crystal	symmetry	system	theory	remark	¹⁷O isotropic hyperfine coupling constant [MHz]	anisotropic ¹⁷O hyperfine coupling constant b (A∥ = a + 2b) [MHz]
monoclinic HfO2	P21/c	interstitial O next to interstitial O, charge -1, spin 1/2, about C1 symmetry, nucleus: O with 1 O at 2.01 Å and 3 Hf at 2.08 to 2.25 Å, 2.01 Å from the atom with the most spin	r2SCAN on HSE06 geometries	this charge is never the stable one; in a test radical the isotropic part was over 25% off the all-electron value	-71.5	-67.9
α-quartz silica	P3_221	Ag in an interstitial position, charge +2, spin 1/2, about C2 symmetry, nucleus: O with 2 Si at 1.63 to 1.66 Å and 1 Ag at 2.50 Å, 2.5 Å from the atom with the most spin, mean of 2 alike	r2SCAN on HSE06 geometries	in a test radical the isotropic part was over 25% off the all-electron value	-15.5	-5.36
α-alumina	R-3c	complex of Si substituting for Al and the Al vacancy, charge +1, spin 3/2, about C3 symmetry, nucleus: O with 4 Al at 1.85 to 2.03 Å, 2.74 Å from the atom with the most spin, mean of 3 alike	r2SCAN on HSE06 geometries	the ground state is unsure; in a test radical the isotropic part was over 25% off the all-electron value	-1.21	-1.51